DFT results

[HSE12s] MgSc3Pt2 (P4/mmm): electronic density of states near the Fermi level (within about 0.2 eV) = 0.426 states/eV per atom
[rev-vdW-DF2] HfSi4C3Ge2 (Imm2): electronic density of states near the Fermi level (within about 0.2 eV) = 0.240 states/eV per atom
[AM05] ScZr4TiGe4 (scandium zirconium titanium germanide) (P4/m): electronic density of states near the Fermi level (within about 0.2 eV) = 0.955 states/eV per atom
[r2SCAN] Sr2Sn2Bi (Cmmm): electronic density of states near the Fermi level (within about 0.2 eV) = 0.308 states/eV per atom
[WC] WNb2Ge2Si4 (C2/m): electronic density of states near the Fermi level (within about 0.2 eV) = 0.275 states/eV per atom
[HSE06] Zr-Au compound ZrAu7 (Fm-3m): electronic density of states near the Fermi level (within about 0.2 eV) = 0.475 states/eV per atom
[rMGGAC] MoFeGaC (P-3m1): electronic density of states near the Fermi level (within about 0.2 eV) = 0.619 states/eV per atom, spin polarization ratio near the Fermi energy = -37.22 %, largest local magnetic moment (spin contribution) = 1.672 μB
[r2SCAN] Mo-Pt compound MoPt2 (P6/mmm): electronic density of states near the Fermi level (within about 0.2 eV) = 0.702 states/eV per atom, average vF = 5.466 10⁵ m/s
[PBEsol] Mg-Cu compound MgCu5 (P-62m): electronic density of states near the Fermi level (within about 0.2 eV) = 0.296 states/eV per atom
[PBEsol+SOC] NiAgF4 (nickel silver fluoride) (C2/m), keeping the PdAgF4 lattice: electronic density of states near the Fermi level (within about 0.2 eV) = 0.324 states/eV per atom, largest local magnetic moment (spin contribution) = 0.800 μB, magnitude of the largest atomic orbital magnetic moment = 0.160 μB
[r2SCAN] Nb-Mo-Pd compound Nb6MoPd (I4/mmm): electronic density of states near the Fermi level (within about 0.2 eV) = 0.731 states/eV per atom
[r²SCAN+rVV10] Ta2GaCl6 (C2/m): electronic density of states near the Fermi level (within about 0.2 eV) = 0.077 states/eV per atom
[PBEsol] Ru-Ir-Co compound Ru2Ir3Co (Amm2), +2% axial strain along [100] at fixed cross-section: electronic density of states near the Fermi level (within about 0.2 eV) = 1.147 states/eV per atom, spin polarization ratio near the Fermi energy = 4.42 %, largest local magnetic moment (spin contribution) = 0.966 μB, E(ε) − E(0) = 10.19 meV atom⁻¹, uniaxial stress σ (positive in tension) = 11.98 GPa
[LDA] ZrRuSb (zirconium ruthenium antimonide) (P31m): electronic density of states near the Fermi level (within about 0.2 eV) = 0.496 states/eV per atom
[LDA] Co-Pt compound Co7Pt (Fm-3m), (001) in-plane biaxial strain of +1%: electronic density of states near the Fermi level (within about 0.2 eV) = 1.254 states/eV per atom, spin polarization ratio near the Fermi energy = -65.74 %, largest local magnetic moment (spin contribution) = 1.739 μB
[LDA] KLaNb2O6 (potassium lanthanum niobium oxide) (I-42m): electronic density of states near the Fermi level (within about 0.2 eV) = 0.267 states/eV per atom
[HSE06] La-Fe-Ir-Sn compound La2FeIr4Sn3 (P-4m2), keeping the La2FeIr4Ge3 lattice: electronic density of states near the Fermi level (within about 0.2 eV) = 0.413 states/eV per atom, spin polarization ratio near the Fermi energy = -9.90 %, largest local magnetic moment (spin contribution) = 3.290 μB
[HSE06] B2 NiTi (Pm-3m), at 16 GPa: electronic density of states near the Fermi level (within about 0.2 eV) = 0.703 states/eV per atom, average vF = 5.949 10⁵ m/s
[r²SCAN+rVV10] Sc4SnAsTe2 (P2/m), on the lattice of Sc4GeAsTe2: electronic density of states near the Fermi level (within about 0.2 eV) = 0.325 states/eV per atom
[r2SCAN] LuFeNS (P4/mmm) (remark: not the ground state; doubtful: the run may have ended in a false, metastable or unconverged electronic or spin state): electronic density of states near the Fermi level (within about 0.2 eV) = 0.668 states/eV per atom, average vF = 2.445 10⁵ m/s, spin polarization ratio near the Fermi energy = -86.05 %
[MS1] V-Fe-Co-Ga compound VFeCoGa (F-43m), -1.6% uniaxial deformation along [001]: electronic density of states near the Fermi level (within about 0.2 eV) = 0.463 states/eV per atom, average vF = 2.081 10⁵ m/s, spin polarization ratio near the Fermi energy = 99.38 %, largest local magnetic moment (spin contribution) = 0.793 μB, E(ε) − E(0) = 0.065 meV atom⁻¹, uniaxial stress σ (positive in tension) = 0.247 GPa
[rev-vdW-DF2] YAuSi (yttrium gold silicide) (P63/mmc): electronic density of states near the Fermi level (within about 0.2 eV) = 0.391 states/eV per atom
[PBEsol] W5Mo4 (I4/mmm), +1.5% uniaxial strain along [110]: electronic density of states near the Fermi level (within about 0.2 eV) = 0.520 states/eV per atom, E(ε) − E(0) = 4.071 meV atom⁻¹, uniaxial stress σ (positive in tension) = 5.531 GPa
[optB88-vdW] Pt-Ag-Ga compound Pt3AgGa2 (P4/mmm): electronic density of states near the Fermi level (within about 0.2 eV) = 0.334 states/eV per atom